Simulation summary

Formula & Symmetry & Case & Method & Remark & Result \\
\hline
hexagonal intermetallic BaPt2In & P63/mmc & - & HISS & doubtful & mean density of states in a window of roughly ±0.4 eV centred on EF 0.303 states/eV per atom \\
orthorhombic intermetallic TiCu2Ag6 & Immm & - & DFT-HSE06 & doubtful: the run may have ended in a false, metastable or unconverged electronic or spin state & mean density of states in a window of roughly ±0.4 eV centred on EF 0.318 states/eV per atom; DOS spin polarization near EF 10.19 %; maximum local spin moment 1.549 μ_B \\
Ca2CoNi3P4 & P-4m2 & - & DFT-PBEsol & - & mean density of states in a window of roughly ±0.4 eV centred on EF 0.549 states/eV per atom; DOS spin polarization near EF -9.55 %; maximum local spin moment 0.787 μ_B \\
monoclinic intermetallic Nb3Cr & C2/m & - & DFT-PBEsol & - & mean density of states in a window of roughly ±0.4 eV centred on EF 1.116 states/eV per atom; Voigt–Reuss–Hill shear modulus 31.47 GPa; aggregate Young's modulus Y (VRH) 89.60 GPa; polycrystalline Poisson's ratio ν (Hill average) 0.424; isotropic aggregate VP 5.261 km s⁻¹; vt (polycrystal) 1.913 km s⁻¹ \\
TiAu2 & I4/mmm & - & DFT-r2SCAN & - & mean density of states in a window of roughly ±0.4 eV centred on EF 0.500 states/eV per atom; DOS spin polarization near EF 42.53 %; maximum local spin moment 0.394 μ_B \\
Nb3Co2Rh & Cm & - & GAM & - & mean density of states in a window of roughly ±0.4 eV centred on EF 1.126 states/eV per atom \\
In6Al2N5P3 & P1 & - & DFT-PBEsol & doubtful: it relaxed to a cell whose proportions differ from the given one's by over 8% & mean density of states in a window of roughly ±0.4 eV centred on EF 0.039 states/eV per atom \\
trigonal intermetallic In3Au3PdSn2 & P3m1 & V_In^0 defect (6-fold site), 36 atoms per supercell & r²SCAN+SOC & - & mean density of states in a window of roughly ±0.4 eV centred on EF 0.359 states/eV per atom \\
orthorhombic intermetallic Ba3Au3Ag2 & Cmcm & - & DFT-r2SCAN & - & mean density of states in a window of roughly ±0.4 eV centred on EF 0.441 states/eV per atom \\
orthorhombic indium gallium antimonide In2Ga3Sb5 & F222 & - & DFT-r2SCAN & - & mean density of states in a window of roughly ±0.4 eV centred on EF 0.383 states/eV per atom \\
HfZrTaSe6 & Cm & - & rVV10 & - & mean density of states in a window of roughly ±0.4 eV centred on EF 0.375 states/eV per atom \\
hexagonal Ti2PBi & P63/mmc & Te_P defect, 1 out of 8 & DFT-r2SCAN & - & mean density of states in a window of roughly ±0.4 eV centred on EF 0.485 states/eV per atom \\